Relaxed structures from a DFT study of PH2 adsorbed on Mo/Si-terminated tetragonal MoSi2(110)

They can include metastable forms and reference structures, such as a clean host or a free molecule. Learned potentials proposed many of the starting structures, and made any amorphous part.

A slab (H2Mo28PSi56), relaxed in rev-vdW-DF2 with the first 42 atoms held:
87
Lattice="12.0174 0 0 -6.0044 10.4182 0 0 0 22.5" pbc="T T F"
Si 10.746 0.245 6
Mo 8.155 0.744 6
Si 5.564 1.243 6
Si 3.021 1.733 6
Mo 0.43 2.232 6
Si 9.857 2.732 6
Si 7.314 3.222 6
Mo 4.723 3.721 6
Si 2.132 4.22 6
Si -0.411 4.71 6
Mo -3.002 5.209 6
Si 6.424 5.708 6
Si 3.881 6.198 6
Mo 1.29 6.697 6
Si -1.301 7.197 6
Si -3.844 7.686 6
Mo 5.583 8.186 6
Si 2.992 8.685 6
Si 0.449 9.175 6
Mo -2.142 9.674 6
Si -4.733 10.173 6
Mo 0 0 8.274
Si 9.426 0.499 8.274
Si 6.884 0.989 8.274
Mo 4.293 1.488 8.274
Si 1.702 1.988 8.274
Si -0.841 2.477 8.274
Mo 8.585 2.977 8.274
Si 5.994 3.476 8.274
Si 3.451 3.966 8.274
Mo 0.86 4.465 8.274
Si -1.731 4.964 8.274
Si 7.744 5.454 8.274
Mo 5.153 5.953 8.274
Si 2.562 6.452 8.274
Si 0.019 6.942 8.274
Mo -2.572 7.441 8.274
Si 6.854 7.941 8.274
Si 4.312 8.431 8.274
Mo 1.721 8.93 8.274
Si -0.871 9.429 8.274
Si -3.413 9.919 8.274
Mo 8.152 0.74 10.521
Mo 0.424 2.229 10.503
Mo -2.998 5.211 10.509
Mo 1.288 6.695 10.513
Mo 5.583 8.192 10.512
Mo -2.144 9.671 10.508
Si 10.743 0.244 10.562
Si 5.563 1.242 10.579
Si 3.018 1.729 10.561
Si 9.86 2.728 10.561
Si 7.318 3.231 10.572
Mo 4.731 3.731 10.572
Si 2.132 4.219 10.565
Si -0.417 4.707 10.56
Si 6.422 5.715 10.596
Si 3.877 6.205 10.575
Si -1.296 7.198 10.562
Si -3.845 7.686 10.563
Si 2.99 8.683 10.565
Si 0.447 9.171 10.567
Si -4.729 10.175 10.566
Mo 4.263 1.462 12.72
Mo 8.6 2.976 12.709
Mo 0.849 4.451 12.706
Mo -2.559 7.441 12.709
Mo 1.725 8.917 12.725
Mo 6.008 10.417 12.714
Si 9.415 0.505 12.814
Si 6.92 0.94 12.848
Si 1.666 1.981 12.801
Si -0.82 2.472 12.816
Si 3.406 3.938 12.823
Si -1.745 4.968 12.817
Si 7.794 5.459 12.805
Mo 5.163 6.018 12.789
Si 2.527 6.435 12.84
Si 0.056 6.923 12.823
Si 6.854 7.949 12.817
Si 4.326 8.423 12.8
Si -0.906 9.431 12.808
Si -3.399 9.891 12.817
Si 6.035 3.283 12.98
P 5.574 4.607 14.768
H 6.748 4.734 15.577
H 4.654 4.062 15.713

A slab (H2Mo28PSi56), relaxed in rev-vdW-DF2 with the first 42 atoms held:
87
Lattice="12.0174 0 0 -6.0044 10.4182 0 0 0 22.5" pbc="T T F"
Si 10.746 0.245 6
Mo 8.155 0.744 6
Si 5.564 1.243 6
Si 3.021 1.733 6
Mo 0.43 2.232 6
Si 9.857 2.732 6
Si 7.314 3.222 6
Mo 4.723 3.721 6
Si 2.132 4.22 6
Si -0.411 4.71 6
Mo -3.002 5.209 6
Si 6.424 5.708 6
Si 3.881 6.198 6
Mo 1.29 6.697 6
Si -1.301 7.197 6
Si -3.844 7.686 6
Mo 5.583 8.186 6
Si 2.992 8.685 6
Si 0.449 9.175 6
Mo -2.142 9.674 6
Si -4.733 10.173 6
Mo 0 0 8.274
Si 9.426 0.499 8.274
Si 6.884 0.989 8.274
Mo 4.293 1.488 8.274
Si 1.702 1.988 8.274
Si -0.841 2.477 8.274
Mo 8.585 2.977 8.274
Si 5.994 3.476 8.274
Si 3.451 3.966 8.274
Mo 0.86 4.465 8.274
Si -1.731 4.964 8.274
Si 7.744 5.454 8.274
Mo 5.153 5.953 8.274
Si 2.562 6.452 8.274
Si 0.019 6.942 8.274
Mo -2.572 7.441 8.274
Si 6.854 7.941 8.274
Si 4.312 8.431 8.274
Mo 1.721 8.93 8.274
Si -0.871 9.429 8.274
Si -3.413 9.919 8.274
Mo 8.158 0.743 10.505
Si 5.577 1.24 10.537
Mo 0.413 2.237 10.519
Mo 4.724 3.712 10.53
Mo 9.007 5.207 10.513
Mo 1.284 6.705 10.511
Mo 5.577 8.185 10.509
Mo -2.137 9.681 10.531
Si 10.746 0.244 10.568
Si 3.007 1.737 10.64
Si 9.856 2.731 10.564
Si 7.31 3.222 10.576
Si 2.12 4.212 10.569
Si -0.414 4.713 10.566
Si 6.421 5.708 10.563
Si 3.875 6.199 10.559
Si -1.302 7.195 10.567
Si -3.849 7.687 10.562
Si 2.991 8.689 10.567
Si 0.444 9.178 10.576
Si -4.74 10.186 10.567
Mo 8.581 2.97 12.724
Mo 0.86 4.479 12.719
Mo 5.144 5.966 12.709
Mo -2.581 7.43 12.713
Mo 1.716 8.943 12.723
Mo 6.017 10.406 12.721
Si 9.4 0.497 12.813
Si 6.884 1 12.787
Mo 4.312 1.488 12.784
Si -0.837 2.474 12.833
Si 3.457 3.985 12.797
Si -1.749 4.969 12.802
Si 7.755 5.44 12.816
Si 2.543 6.471 12.803
Si 0.036 6.946 12.824
Si 6.835 7.928 12.806
Si 4.334 8.44 12.815
Si -3.408 9.904 12.794
Si 5.968 3.51 12.857
Si -0.906 9.402 12.852
Si 1.557 2.022 13.214
P 3.094 1.719 14.904
H 2.685 0.673 15.784
H 3.112 2.833 15.796

A slab (H2Mo28PSi56), relaxed in rev-vdW-DF2 with the first 42 atoms held:
87
Lattice="12.0174 0 0 -6.0044 10.4182 0 0 0 22.5" pbc="T T F"
Si 10.746 0.245 6
Mo 8.155 0.744 6
Si 5.564 1.243 6
Si 3.021 1.733 6
Mo 0.43 2.232 6
Si 9.857 2.732 6
Si 7.314 3.222 6
Mo 4.723 3.721 6
Si 2.132 4.22 6
Si -0.411 4.71 6
Mo -3.002 5.209 6
Si 6.424 5.708 6
Si 3.881 6.198 6
Mo 1.29 6.697 6
Si -1.301 7.197 6
Si -3.844 7.686 6
Mo 5.583 8.186 6
Si 2.992 8.685 6
Si 0.449 9.175 6
Mo -2.142 9.674 6
Si -4.733 10.173 6
Mo 0 0 8.274
Si 9.426 0.499 8.274
Si 6.884 0.989 8.274
Mo 4.293 1.488 8.274
Si 1.702 1.988 8.274
Si -0.841 2.477 8.274
Mo 8.585 2.977 8.274
Si 5.994 3.476 8.274
Si 3.451 3.966 8.274
Mo 0.86 4.465 8.274
Si -1.731 4.964 8.274
Si 7.744 5.454 8.274
Mo 5.153 5.953 8.274
Si 2.562 6.452 8.274
Si 0.019 6.942 8.274
Mo -2.572 7.441 8.274
Si 6.854 7.941 8.274
Si 4.312 8.431 8.274
Mo 1.721 8.93 8.274
Si -0.871 9.429 8.274
Si -3.413 9.919 8.274
Mo 8.158 0.757 10.534
Mo 0.434 2.232 10.516
Si 9.871 2.73 10.544
Mo 4.719 3.721 10.518
Mo 9.015 5.195 10.535
Mo 1.288 6.695 10.516
Mo 5.58 8.188 10.514
Mo -2.146 9.676 10.514
Si 10.744 0.243 10.567
Si 5.563 1.243 10.569
Si 3.021 1.733 10.57
Si 7.306 3.223 10.584
Si 2.131 4.221 10.567
Si -0.411 4.713 10.572
Si 6.423 5.708 10.566
Si 3.881 6.198 10.568
Si -1.302 7.198 10.568
Si -3.847 7.688 10.565
Si 2.99 8.683 10.567
Si 0.446 9.173 10.568
Si -4.735 10.173 10.569
Mo 12.004 0.009 12.718
Mo 4.299 1.485 12.717
Mo 0.857 4.461 12.718
Mo 5.162 5.954 12.714
Mo -2.578 7.454 12.714
Mo 1.715 8.92 12.715
Si 9.392 0.464 12.834
Si 6.907 0.97 12.837
Si 1.689 1.984 12.839
Si -0.81 2.484 12.785
Mo 8.574 2.98 12.799
Si 3.462 3.963 12.826
Si 7.769 5.474 12.834
Si 2.552 6.454 12.822
Si 0.037 6.933 12.832
Si 6.836 7.96 12.819
Si 4.325 8.42 12.826
Si -0.891 9.426 12.822
Si -3.4 9.926 12.824
Si 5.945 3.481 12.863
Si -1.761 5.006 12.852
P 8.183 3.089 15.196
H 7.146 2.292 15.771
H 7.795 4.33 15.788
